Mn7Co (R-3m) by r²SCAN (remark: doubtful) -> E_f 0.1 eV/atom
Sb4AlN3As2 (Cm) by PET-OMAD-S (machine-learned potential) -> E_f 0.1 eV/atom
orthorhombic TiVO4 (Pmn2_1) by PBEsol -> E_f -2.7 eV/atom
tetragonal Co3Ni2 (P4/mmm) by optB88-vdW -> E_f 0.0 eV/atom